When Li8PbO6 (space group R-3) (-0.8% uniaxial strain along [0001]) is calculated with WC (remark: doubtful), the directionally averaged hole effective mass (harmonic mean) is 1.588 m_e.
We ran DFT-PBEsol on a 2D sheet of WHfSTe3 (lattice parameters set to WMoSTe3 values) and found that its density of electronic states g(E) within roughly 0.2 eV on either side of the Fermi level is 0.592 states/eV per atom.
We ran DFT-r2SCAN on rhombohedral Ni3Pd3Al2 (space group R3m) (under 20 GPa) and found that its density of electronic states g(E) within roughly 0.2 eV on either side of the Fermi level is 0.500 states/eV per atom.
When cubic Mn3IrN (space group Pm-3m) ((001) in-plane biaxial strain of +1%, no out-of-plane cell relaxation) is calculated with LAK (remark: doubtful), the density of electronic states g(E) within roughly 0.2 eV on either side of the Fermi level is 1.301 states/eV per atom.
When ω-Ta (space group P6/mmm) is calculated with DFT-PBE, the density of electronic states g(E) within roughly 0.2 eV on either side of the Fermi level is 1.037 states/eV per atom, the mean Fermi velocity ⟨v_F⟩ is 4.595 10⁵ m/s, the elastic constant C11 is 294.0 GPa, the elastic constant C12 is 174.7 GPa, the elastic constant C13 is 88.01 GPa and the elastic constant C33 is 428.6 GPa.
When tetragonal TlInSSe (space group P4/mmm) (under 2 GPa) is calculated with WC, the density of electronic states g(E) within roughly 0.2 eV on either side of the Fermi level is 0.473 states/eV per atom and the mean Fermi velocity ⟨v_F⟩ is 7.596 10⁵ m/s.
When trigonal HfSi2C2Sn (space group P3m1) is calculated with PET-MAD-S 1.6 (machine-learned potential), the elastic constant C11 is 284.1 GPa, the elastic constant C12 is 133.1 GPa, the elastic constant C13 is 43.93 GPa, the elastic constant C33 is 306.2 GPa and the elastic constant C44 is -1487 GPa.
When trigonal VW2MoS8 (space group P3m1) (under 1 GPa) is calculated with DFT (LDA), the total magnetic moment per atom is 0.00 μ_B/atom.
When Mn3ZnN (space group Pm-3m) (-3% biaxial strain in the (001) plane, other dimensions held) is calculated with DFT-PBEsol, the density of electronic states g(E) within roughly 0.2 eV on either side of the Fermi level is 0.787 states/eV per atom, the spin polarization near the Fermi level is -11.05 %, the largest single-site spin moment (m_max) is 1.106 Bohr magnetons, the E_strained − E_unstrained is 41.57 meV atom⁻¹ and the ⟨σ_∥⟩ (tension positive) is -22.19 GPa. In experiments on unstrained Mn3ZnN (cubic, Pm-3m), the ordered moment is 1 μB (for Mn, 4.2 K, Mn II site).
When tetragonal Al3PAs2 (space group I-4m2) ([001] axis strained uniaxially by +2.4%) is calculated with DFT-PBE, the average transverse strain is -0.742 %.
When TiSiO4 (space group I41md) is calculated with DFT-PBEsol, the cell volume per atom is 9.1 Å³ per atom.
When δ2-molybdenum mononitride (ε_biax = -1.6% in the (11-20) plane) is calculated with DFT-PBEsol, the density of electronic states g(E) within roughly 0.2 eV on either side of the Fermi level is 0.448 states/eV per atom, the mean Fermi velocity ⟨v_F⟩ is 7.124 10⁵ m/s and the ⟨σ_∥⟩ (tension positive) is -12.63 GPa.
We ran AM05 on trigonal PtCuAl3 (space group P3m1) and found that its density of electronic states g(E) within roughly 0.2 eV on either side of the Fermi level is 0.198 states/eV per atom.
When monoclinic ordered In0.25Ga0.5Al0.25As (space group Cm) is calculated with SevenNet-0 (machine-learned potential), the E_f is -0.35 eV/atom.
We ran PBE+D3(BJ) on WZ indium phosphide (ε_biax = -2% in the (0001) plane) and found that its lowest zone-center optical phonon frequency (negative if imaginary) is 46.21 cm⁻¹.
When orthorhombic silicon disulfide (ε_biax = +0.8% in the (001) plane) is calculated with PBE+D3(BJ), the calculated minimum direct band gap is 3.001 eV.